Crystal, Space group, Case, Functional, Paramagnet's gap by DMFT [eV], Mass enhancement by DMFT, "Electronic heat capacity coefficient γ by DMFT, per formula unit [mJ/(mol K²)]", Paramagnet's largest lasting local moment along one axis by DMFT [μB], Largest instantaneous local moment along one axis by DMFT [μB]
TiNi4P2, P42/mnm, "double counting: fixed, kelvin: 600", "PBEsol+DMFT at 600 K with a fixed double counting, paramagnetic", 0.0, 1.3, 23.6, 0.2, 1.64